Computed values

FeCo$_4$Ga$_5$ (P4/mmm, No. 123) by r²SCAN (remark: doubtful: it includes the strain energy of another functional's geometry) → formation energy from the elements -0.13 eV/atom
YScAl2N4 (R3m), (11-20) surface, 7.8 Å film by r²SCAN → calculated band gap 1.41 eV
Al3NPAs (P1), Sb substituting for P (site 2 of 2), 1 in 8 by r²SCAN → substitution energy 2.19 eV
HfRu3C (Pm-3m), neutral C vacancy, 40-atom cell by r2SCAN+SOC → density of states within about 0.4 eV of the Fermi energy 0.403 states/eV per atom
Rh2CoAl4 (P4/mmm) by HSE → density of states within about 0.4 eV of the Fermi energy 0.294 states/eV per atom
ScIrGa (Pnma, No. 62) by HSE → density of states within about 0.4 eV of the Fermi energy 0.422 states/eV per atom
ZrNbMo (Imma, No. 74), tungsten incorporated on the molybdenum sublattice (W$_{Mo}$), 25% W by r2SCAN+SOC → density of states within about 0.4 eV of the Fermi energy 1.048 states/eV per atom
Ti$_4$Fe$_4$CoIr$_3$In$_4$ (P$\bar{4}$3m, No. 215) by SevenNet-0 (machine-learned potential) → formation energy from the elements -0.35 eV/atom
MgPd$_5$Ga (P4/mmm, No. 123), neutral magnesium antisite on the palladium site (Mg$_{Pd}$) (12-fold site), 28-atom cell by r²SCAN → average nearest-neighbor outward relaxation at the defect site 0.002 angstrom, maximum change in position of a host atom 0.135 angstrom
NbPdSi (Pnma), (110) surface, 9.7 Å film by r2SCAN+rVV10 (remark: doubtful: it includes the strain energy of another functional's geometry) → surface energy 2.64 J m⁻²
RaAg$_2$SiS$_4$ (I222, No. 23) by HSE12s → absorption edge at α = 10 μm⁻¹ 3.908 eV, power reflection coefficient at 589 nm 18.99 %, refractive index at a wavelength of 589 nm 2.544, optical constant k at λ = 589 nm 0.000, refractive index at a wavelength of 193 nm 2.721, optical constant k at λ = 193 nm 1.594
In$_2$AsSb(110) (Pmc2$_1$, No. 26), 7.7 Å film by HSE (remark: doubtful: it includes the strain energy of another functional's geometry) → surface energy 0.37 J m⁻²
Mg2Rh3Si (Cmmm), (010) surface, 12.7 Å film by PET-OMAD-S (machine-learned potential) → surface energy 1.86 J m⁻²
Ga$_5$Al$_3$As$_4$Sb$_4$ (Cm, No. 8) by GGA-PBEsol → formation energy from the elements -0.21 eV/atom
Ti$_3$CuZn$_2$(110) (P4/mmm, No. 123), 3.9 Å film by HSE03 → density of states within about 0.2 eV of the Fermi energy 1.293 states/eV per atom
CSi$_4$ (Imm2, No. 44) by r²SCAN → density of states within about 0.4 eV of the Fermi energy 0.053 states/eV per atom